First-principles data

B₃NAsSb [P3m1] | PBEsol | formation energy from the elements 0.41 eV per atom
Ge₂SbTe₂I₃ [Cmcm] | rev-vdW-DF2 | formation energy from the elements -0.28 eV per atom
Zn₂NCl [P3m1] | PBE+D3(BJ) | formation energy from the elements -0.30 eV per atom
Hg₃SSeTe [Imm2] | PET-OMat-S (machine-learned potential) | formation energy from the elements -0.14 eV per atom
ordered AlTe₀.₅Se₀.₅ [R3m] | rVV10 | formation energy from the elements -0.52 eV per atom
EuAu3Si [P4/nmm] | PBE+U | formation energy from the elements -0.57 eV per atom
In2Ga5As7 [P1] | PET-MAD-S 1.6 (machine-learned potential) | formation energy from the elements -0.41 eV per atom
ordered Ca₃Sn₀.₅Si₀.₅N [Fm-3m] | r2SCAN | formation energy from the elements -0.85 eV per atom
YSc2AlN4 [P2/m] | PBE | formation energy from the elements -1.58 eV per atom
SiO₂ [C2] | r2SCAN (remark: doubtful: it includes the strain energy of another functional's geometry) | formation energy from the elements -2.88 eV per atom; vs lab value: SiO2 (alpha, P3121): formation enthalpy = -3.1471 eV/atom (298 K)
Pb₂NbZrO₆ [P4/mmm] | PBE (remark: doubtful: it includes the strain energy of another functional's geometry) | formation energy from the elements -2.19 eV per atom
NaMn₂InS₄ [I-42m] | optB88-vdW | formation energy from the elements -0.91 eV per atom
Li2TlAl [Fm-3m] | r2SCAN+rVV10 | formation energy from the elements -0.13 eV per atom
InGa₂N₃ [C222₁] | PBEsol | formation energy from the elements -0.35 eV per atom
PtCo3Ge2Si2 [Pm] | PBEsol | formation energy from the elements -0.50 eV per atom
WC-type WN | PW91 | formation energy from the elements -0.13 eV per atom; vs lab value: formation enthalpy = -24.5 kJ/mol (δ, WC-type, 298 K)
ordered AlP₀.₂Sb₀.₈ [R3m] | PBE+D3 | formation energy from the elements -0.20 eV per atom
ordered Pd₂Ge₀.₅Si₀.₅ [P-6m2] | r2SCAN | formation energy from the elements -0.42 eV per atom
TaW2Nb [F-43m] | RPBE (remark: doubtful: it includes the strain energy of another functional's geometry) | formation energy from the elements -0.03 eV per atom
InAl₂As₃ [I-4m2] | LAK (remark: doubtful: it includes the strain energy of another functional's geometry) | formation energy from the elements -0.51 eV per atom
Pr₆Fe₄Pt₁₃ [Im-3m] | PBE | formation energy from the elements -0.76 eV per atom
Na2CdGeO4 [Pmm2] | PBEsol | formation energy from the elements -1.42 eV per atom
ordered CuIn₀.₅Al₀.₅O₂ [P2/m] | PBE | formation energy from the elements -1.50 eV per atom
BiNbSe₄ [P-6m2] | PBE+D3(BJ) | formation energy from the elements -0.35 eV per atom